According to harmonic transition-state theory on r2SCAN+rVV10//rev-vdW-DF2, the reaction Si3H8* → SiH3SiH2* + SiH3* on Si-terminated tetragonal MoSi2(112) precovered with 3.6 (Cp) per nm² (1.65 nm² cell) (remark: the same calculation in rev-vdW-DF2 missed its lab check on clean surfaces' barriers; the barrier may be too high, as the path starts above the reactants' lowest state; the layer rearranges into a higher form than its reference, and a lower one may exist; the search may have missed a lower arrangement of the layer) has a 200 °C forward rate constant, log10(k/s⁻¹) of -6.6, a 300 °C forward rate constant, log10(k/s⁻¹) of -3.5, a 400 °C forward rate constant, log10(k/s⁻¹) of -1.3 and a log₁₀ of the reaction probability per gas-surface collision at 300 °C, without blocking by the layer of -17.1. According to r²SCAN, oxygen interstitial near the heterointerface of an amorphous Al2O3 film on amorphous SiO2 (5.5 Å into the amorphous SiO2 from interface 1, bonded to 2 Si at charge +1, bonded to 2 Si at charge -2, Fermi level at the VBM of amorphous Al2O3, against O2 molecules) (remark: one site in one model; includes a wider rearrangement of the stack; the defect moves or rebonds away from this site; not converged with the cell's size; its depth differs with its charge; not checked against measurements) has a ΔHf (q = -2) of 2.11 eV. At the rev-vdW-DF2 level, the reaction HCOOH* → HCO* + OH* on Ru(10-15) precovered with 1.2 dmbd per nm² (1.69 nm² cell, dmbd: 2,3-dimethylbutadiene) (remark: not checked against measurements; an adsorbed state may be short-lived) shows a surface reaction energy ΔE, each adsorbate in its own cell of -1.14 eV. According to r²SCAN, diffusion of the interstitial O along the coincidence interface of tetragonal MoSi2(110) with Ru(0001) (near-coincidence match 7:19, rotated through 4.2°, Ru layer strained in plane by 1.6% and 1.3%) (remark: this method missed its lab check; an idealized interface) has a migration energy barrier in the [-111] direction of 1.31 eV, a migration barrier in the plane, perpendicular to [-111] of 1.31 eV, a migration barrier along the easiest direction, referenced to bulk of 0.45 eV and a migration barrier in the easiest direction minus the bulk's, plus the segregation energy of -1.32 eV. According to r2SCAN on HSE06 geometries, Mg incorporated on the Ti sublattice paired with Mg incorporated on the Ti sublattice in rutile titania in P4_2/mnm, No. 136 (charge -1, spin 1/2, about C1 symmetry, nucleus: O with 1 O at 1.32 Å, 2 Mg at 2.03 to 2.25 Å and 1 Ti at 2.56 Å, 1.32 Å from the atom with the most spin) (remark: this charge is never the stable one) has a site spin magnetisation (Voronoi-cell integration) of 0.427 electrons. According to r2SCAN + one-dimensional multiphonon theory with HSE06 coupling, a Si vacancy paired with Sc incorporated on the Si sublattice in 4H-silicon carbide (kk configuration on Si sites, total magnetic moment 1 μ_B for q = 0 and 2 μ_B for q = -1) (remark: the same atoms are lower as another defect; the spin is unsure; may be a broken-symmetry spin state; from an extrapolated curve; other routes probably dominate; such values missed their lab check badly, and real capture can be far faster) has a σp (direct multiphonon, 300 K, q = -1) of 2.6e-14 cm². According to harmonic transition-state theory on rev-vdW-DF2, the Al(CH3)2Cl* → Al(CH3)2* + Cl* step on Al-terminated RuAl(100) at a PF3 precoverage of 1.9 nm⁻² (lateral cell area: 1.07 nm²) (remark: this method missed its lab check on clean surfaces' barriers; an adsorbed state may be short-lived; may be too fast, as any rise to the separated fragments isn't counted) has a 200 °C forward rate constant, log10(k/s⁻¹) of 8.4, a 300 °C forward rate constant, log10(k/s⁻¹) of 9.2 and a 400 °C forward rate constant, log10(k/s⁻¹) of 9.8. According to r2SCAN+rVV10, wurtzite ZnS with Mg on 25% of the cation sites (stress-free, one quasi-random Zn36Mg12S48 cell, single domain) (remark: not checked against measurements) has a piezo coefficient d33 of 4.1 pm/V, a piezo coefficient d31 of -2.3 pm/V, a piezo coefficient d15 of -6.3 pm/V and a thin-film piezoelectric coefficient d33,f along c, substrate-clamped of 2.51 pm/V.